DFT (r2SCAN) gives one additional La atom in a densified amorphous SiO2 network (net charge +2, mean of per-cell minimum-energy sites) (remark: this method missed its lab check; the glass is a bond-switching model) a shortest La–X distance (X = any atom) of 2.29 Å.

DFT (r2SCAN) gives La_i at the 90° Shockley partial in cubic Si (Fd-3m) (Burgers vector 1/6⟨112⟩, line along ⟨110⟩, glide plane (111), core structure: glide set, with the single-period reconstruction, one defect per 15.4 Å of line) a nearest-neighbor distance of La at the dislocation core, charge state +1 of 2.76 Å, a net atomic charge of La at the dislocation core from Löwdin population analysis, charge state +1 of 0.11 e, a distance of the lowest-energy site from the dislocation core centre, charge state +1 of 3.3 Å and an excess Voronoi volume of its most stable site in the clean dislocation core, for charge state +1 of 1.2 %.